Within r²SCAN+U, cobaltaustinite (CaCoAsO$_5$H) is found to have an a-axis electron effective mass of 0.49 m0, a c-axis electron effective mass of 0.51 m0 and a b-axis electron effective mass of 0.56 m0. beta-Pu$_2$O$_3$ was studied in r²SCAN+U, where its average net Bader charge per Pu atom equals 2.05 e and its average net Bader charge per O atom equals -1.37 e. Within r²SCAN + SOC, Sr$_3$H$_5$At (space group Cmcm, No. 63) is found to have a VB spin splitting of 0.00 meV, a valence-band spin-splitting strength α$_v$ of 0.00 eV Å, a CB spin splitting of 0.00 meV and a spin-splitting coefficient α$_{CB}$ of 0.00 eV Å. Ca2PdSi3 (space group Fmmm) was studied in r2SCAN meta-GGA, where its resistivity–mean free path product along the worst axis equals 48.5 ×10⁻¹⁶ Ω m². SnNi$_2$LaGe (space group P4/nmm, No. 129) was studied in r2SCAN meta-GGA, where its absorption cross section per particle volume (C$_{abs}$/V) for a small sphere immersed in water, 400 to 700 nm equals 19 μm²/μm³ and its absorption cross section per particle volume (C$_{abs}$/V) for a small sphere immersed in water, 700 to 1350 nm equals 7.9 μm²/μm³. NdAuAs2 (space group Pnma, no. 62) was studied in r2SCAN meta-GGA, where its Re ε$_r$ at 633 nm wavelength equals 13 and its imaginary part of the dielectric function at 633 nm equals 20. Within r2SCAN meta-GGA, InV$_4$C$_3$ (space group P6$_3$/mmc, No. 194) is found to have a volume per atom of 11 Å3/atom. Within HSE06 hybrid DFT, ZrLi$_2$Se$_2$S (space group Immm, No. 71) is found to have a computed minimum direct energy gap of 1.75 eV and a computed SOC-corrected band gap of 1.24 eV.